PET-OMAD-S (machine-learned potential) predicts that CdHgZr2P3Cl3 (Cm, #8) (remark: doubtful: it includes the strain energy of another functional's geometry) has a mixing enthalpy with respect to C2/m Cd2Zr2P3Cl3 and C2/m Hg2Zr2P3Cl3 of 0.186 meV/atom.